| Crystal | Symmetry | System | Method | Result |
|---|---|---|---|---|
| ZnIn2SiN4 | I-42m | - | r²SCAN | magnetic moment 0.00 μB per atom |
| Tl2Sb3Te6 | R-3m | start: r²SCAN | G₀W₀@r2SCAN | quasiparticle renormalization factor Z at EF from G₀W₀ on top of r²SCAN 0.726; Fermi-level band narrowing in r2SCAN-based single-shot GW 0.00 %; occupied band width W_occ (G0W0 starting from r²SCAN) 6.04 eV |
| ordered Cd0.5Zn0.5Te0.5Se0.5 | R3m | - | MPB, on r2SCAN+rVV10 with the gap of HSE06 | minimum center-to-center spacing of two waveguides at a wavelength of 1550 nm 1491 nm |
| Bi2Ge3O9 | P63/m | temperature: 300, mass of: Ge, mass: 28.1 | Boltzmann equation in r2SCAN, with Ge's mass set to 28.1 | share of κ_lat due to interband phonon tunnelling at 300 K (r2SCAN, Boltzmann equation, mass substitution on one element) 34.13 %; four-phonon scattering fraction for heat-carrying modes at 300 K from the Boltzmann transport equation with r2SCAN and an altered atomic mass for one element 20.4 %; phonon MFP at 50% κL accumulation at 300 K from the r2SCAN BTE with the atomic mass of one element modified 14.3 nm; κph,a (300 K, r2SCAN BTE, modified mass for one atomic species) 1.08 W/m·K; phonon thermal conductivity along the b axis at T = 300 K from r²SCAN Boltzmann transport calculations with the mass of one atomic species modified 1.08 W/m·K; κL along c at 300 K (r2SCAN BTE, mass of one atomic species changed) 1.07 W/m·K |
| NiAs-type ScTe | - | - | r²SCAN | signed spin polarisation of the current (majority +, minority −) 0.00 %; minimum plasma frequency over all directions 2.66 eV; ħω_p (largest principal component) 3.80 eV; ρλ figure of merit 20.2 10⁻¹⁶ Ω m²; resistivity times electron mean free path along the axis where the product is smallest 13.5 10⁻¹⁶ Ω m²; ρλ figure of merit along the least favorable axis 26.8 10⁻¹⁶ Ω m² |
| Sc3FeC4 | Immm | - | r²SCAN | maximum atomic magnetic moment μ_max 2.26 Bohr magnetons; magnetic polarization J 0.06 T; Fermi-level spin polarization magnitude 4 %; energy change from FM to the most stable non-FM ordering -42 meV per magnetic atom |
| MnIr5 | P2/m | - | r2SCAN+rVV10 | formation energy per atom -0.16 eV/atom |
| BaVTeO6 | P-31c | - | r²SCAN | maximum atomic magnetic moment μ_max 0.77 Bohr magnetons; magnetic polarization J 0.00 T; energy change from FM to the most stable non-FM ordering -10 meV per magnetic atom |
| La4Bi3Se | P2/c | (10-1) surface | r2SCAN+rVV10 | WF 3.29 eV |
| Sc4CoZn3 | P4/mmm | - | r²SCAN | magnetic moment 0.00 μB per atom |
| SnV4O12 | C2 | - | r²SCAN | formation energy per atom -2.33 eV/atom |
| ordered V3Ge0.5Si0.5 | Pm-3 | (201) surface plane | r²SCAN | surface formation energy 2.43 J m⁻² |
| Mg2HfO4 | C2/m | - | r²SCAN | high-frequency dielectric constant ε∞ (r2SCAN) 3.20 |
| CsPt2Te3 | R-3m | - | r2SCAN with spin-orbit coupling | E_inv (r2SCAN, negative for inverted bands) 0.59 eV |
| Sc3SbTe2 | C2/c | - | isotropic Eliashberg theory in r2SCAN | isotropic Eliashberg Tc 0.0 K |
| La4Bi2O | I4/mmm | - | r²SCAN | magnetic moment 0.00 μB per atom |
| KPr3Te4 | P6_3/mmc | - | r2SCAN+rVV10 | density 5.77 g/cc; ΔE vs. competing phases 5 meV per atom; N(EF) 0.42 per eV per atom |
| HfZrC | Imma | - | r²SCAN | formation energy per atom -0.75 eV/atom |
| ordered Ga0.25Al0.75P | P-43m | - | r²SCAN | calculated E_gap 1.94 eV |
| Na2S | Pnma | (100) surface | r2SCAN+rVV10 | valence band maximum below the vacuum level 3.43 eV |
| langbeinite-type K2Mg2Be3F12 | - | - | HSE | calculated smallest direct gap 9.49 eV |
| ordered Mg0.2Cd0.8Se | I-4 | - | strained cells' levels (r2SCAN, without spin-orbit coupling) | electron deformation potential 3.8 eV |
| spinel CuIn5S8 | - | - | r2SCAN+rVV10 | formation energy per atom -0.75 eV/atom |
| RbGe3As3 | Pnma | - | r²SCAN | lattice contribution to the thermal conductivity at 300 K, maximized over direction (Boltzmann equation, r2SCAN functional) 4.52 W/m·K |